Simulation summary

- Mo(CO)6/SiCl4/H2 thermal ALD of MoSi2 on Mo/Si-terminated tetragonal MoSi2(110), doses: 10 Pa for 2 s then 100 Pa for 10 s then 100 Pa for 10 s, with 5 s purges: a mean-field microkinetic model on optB88-vdW//rev-vdW-DF2 (worse than guessing on published processes) (remark: this model missed its lab check; growth from the precursor alone may be false; the model has no sink for the precursor's carbon, so any that stays limits growth; unlimited, CVD-like growth from an endless supply of gas, off the film's composition, with solid C favoured; the precursor alone deposits more if its residues can form a compound) net Mo deposition per ALD cycle at 300 °C 3.6 atoms/nm², net Si deposition per ALD cycle at 300 °C 0.98 atoms/nm², net Mo deposition per ALD cycle at 400 °C 88 atoms/nm², net Si deposition per ALD cycle at 400 °C 1.8 atoms/nm²